Computed values

We ran PBEsol on a neutral N interstitial (N_i) in Al4Ti8C3N (P2/m, monoclinic) (pure-element reservoirs, 32-atom supercell) and found that its formation enthalpy is -1.31 eV. When a neutral vacancy on the Ca sublattice (V_Ca) (13-fold site) in Cu4Ca3Si2 (C2/m, monoclinic) (pure-element reservoirs, 27-atom supercell) is calculated with PET-OMat-S (machine-learned potential), the formation enthalpy is 2.25 eV. We ran r2SCAN on a neutral In-on-Ba antisite defect (In_Ba) (18-fold site) in In5Ba3 (P63/mmc, hexagonal) (Ba-rich limit, 32-atom supercell) and found that its formation enthalpy is 2.79 eV. When a neutral Y-on-Ru antisite defect (Y_Ru) in PdRuYSi2 (I-4m2, tetragonal) (pure-element reservoirs, 25-atom supercell) is calculated with TM (remark: doubtful: it includes the strain energy of another functional's geometry), the formation enthalpy is 1.58 eV. We ran optPBE-vdW on a neutral S-on-Se antisite defect (S_Se) in a sheet of ordered PtS1.5Se0.5 (pure-element reservoirs, 36-atom supercell) (remark: doubtful: it includes the strain energy of another functional's geometry) and found that its formation enthalpy is -0.23 eV. When a neutral Ga-on-In antisite (site 1 of 6) in In6GaP6Sb (Cm) (42-atom cell, from the pure elements) is calculated with PBEsol (remark: doubtful: it relaxed to a cell whose proportions differ from the given one's by over 8%), the formation enthalpy is -0.22 eV. When a neutral Nb interstitial (Nb_i) in ordered Ta0.25Nb0.75As0.125P0.875 (Pm, monoclinic) (pure-element reservoirs, 32-atom supercell) is calculated with r2SCAN, the formation enthalpy is 5.91 eV. We ran r2SCAN on a neutral vacancy on the Mg sublattice (V_Mg) (site 2 of 2) in ordered Mg0.5Cd0.25Hg0.25Te (I-4, tetragonal) (pure-element reservoirs, 32-atom supercell) (remark: doubtful) and found that its formation enthalpy is 3.91 eV. When a neutral vacancy on the Se sublattice (V_Se) (site 1 of 3) in Sn3TiS5Se3 (P1, triclinic) (pure-element reservoirs, 24-atom supercell) is calculated with LDA (remark: doubtful: it includes the strain energy of another functional's geometry), the formation enthalpy is 0.94 eV. When a neutral B vacancy (site 3 of 3) in CrB2 (P63/mmc) (48-atom cell, B-rich) is calculated with PBEsol, the formation enthalpy is 3.10 eV. When a neutral vacancy on the vanadium sublattice (v_V) (site 3 of 7) in CoV15 (Cmmm, orthorhombic) (Co-rich limit, 32-atom supercell) is calculated with r2SCAN+rVV10, the formation enthalpy is 2.25 eV. We ran r2SCAN on a neutral Te-on-Se antisite defect (Te_Se) (next to 6 Pb) in SnPb3Se2Te2 (R3m, rhombohedral) (pure-element reservoirs, 32-atom supercell) and found that its formation enthalpy is 0.43 eV. When a neutral vacancy on the Sn sublattice (V_Sn) in SnInRu2 (P4/mmm, tetragonal) (pure-element reservoirs, 32-atom supercell) is calculated with PET-OMat-S (machine-learned potential), the formation enthalpy is 3.06 eV. We ran vdW-DF-cx on a neutral La-on-Ag antisite defect (La_Ag) in In5AgLa (P4/mmm, tetragonal) (pure-element reservoirs, 28-atom supercell) (remark: doubtful: it includes the strain energy of another functional's geometry) and found that its formation enthalpy is 1.60 eV. When a neutral vacancy on the Nb sublattice (V_Nb) in Al3Ni2Nb (P4/mmm, tetragonal) (pure-element reservoirs, 24-atom supercell) is calculated with TM (remark: doubtful: it includes the strain energy of another functional's geometry), the formation enthalpy is 2.27 eV. When a neutral Cd-on-Hg antisite (next to 4 Te) in CdHgSeTe (P3m1) (48-atom cell, from the pure elements) is calculated with PET-OMat-S (machine-learned potential), the formation enthalpy is -0.62 eV.